First-principles data

| Compound | Space group | Functional | Result |
|---|---|---|---|
| Hf2ReS3Se2Te | Cm | r2SCAN+rVV10 | mean distance from Hf to its 6 nearest neighbours 2.643 Å; mean distance from Re to its 6 nearest neighbours 2.500 Å |
| monoclinic HfZr2S3Se3 | Cm | HSE06+D3 | mean distance from Hf to its 6 nearest neighbours 2.582 Å; mean distance from Zr to its 6 nearest neighbours 2.627 Å |
| orthorhombic ordered Hf0.25Ti0.75O2 | Immm | HSE06 hybrid DFT | mean distance from Hf to its 6 nearest neighbours 2.063 Å |
| monoclinic Sc6Hf3TiN8 | Cm | r2SCAN meta-GGA | mean distance from Hf to its 6 nearest neighbours 2.240 Å; mean distance from Ti to its 6 nearest neighbours 2.211 Å |
| monoclinic HfNbSe3Te | Pm | r2SCAN+rVV10 | mean distance from Hf to its 6 nearest neighbours 2.704 Å |
| HfRe2S3Se2Te | Cm | r2SCAN+rVV10 | mean distance from Hf to its 6 nearest neighbours 2.586 Å; mean distance from Re to its 6 nearest neighbours 2.501 Å |
| Hf7TiCo4Au4 | Cm | r2SCAN meta-GGA | mean distance from Hf to its 6 nearest neighbours 2.732 Å; mean distance from Ti to its 6 nearest neighbours 2.707 Å |